{"compound": "largely disordered NiTi on top of amorphous Al2O3, with 2 interfacial O atoms per nm²", "method": "r2SCAN with HSE06 band edges", "remark": "a learned potential made the glass; doubtful", "hole injection barrier [eV]": 4.603}
{"compound": "amorphous Ta0.9Si0.1O2.45 on GaN", "method": "r2SCAN with hybrid band edges", "remark": "a learned potential made the glass", "valence band discontinuity (barrier for holes) [eV]": 1.308}
{"compound": "face-centered cubic Rh (110)/cubic Bi4Si3O12 (110) interface", "method": "r2SCAN+rVV10 with HSE06 band edges", "remark": "this method failed a lab check: a barrier's change between two metals on one substrate", "hole injection barrier [eV]": 2.52}
{"compound": "crystalline Zr3Pb on top of amorphous Al2O3, with 2 interfacial O atoms per nm²", "method": "r2SCAN with HSE06 band edges", "remark": "a learned potential made the glass; doubtful", "hole injection barrier [eV]": 4.804}